First-principles data

GaB2P2Sb (space group P3m1), (11-20) surface, 3.6 Å film | HSEsol (remark: doubtful: it includes the strain energy of another functional's geometry) | surface energy 0.74 J/m2